[GGA-PBEsol] S grain-boundary diffusion in the Σ = 11 (113)[11̄0] symmetric tilt GB of FCC Ag (remark: the same calculation in r2SCAN missed its lab check): migration energy of the S–vacancy pair on Ag sites along [11̄0] = 0.54 eV, migration energy of the S–vacancy pair on Ag sites along [332̄] = 0.79 eV, S interstitial(cy) migration barrier along [11̄0] = 0.89 eV, S interstitial(cy) migration barrier along [332̄] = 1.06 eV